r2SCAN meta-GGA run on tetragonal Ga3Al2As5 (I-4m2, No. 119), +1% biaxial strain in the (001) plane finished: unit cell dimension a = 4.054 Å, lattice parameter c = 28.04 Å, ρ = 4.595 g/cm³, average distance from each atom to its closest neighbor = 2.463 Å, shortest Ga–neighbor distance in the first coordination shell = 2.464 Å, maximum first-shell bond length around gallium = 2.468 Å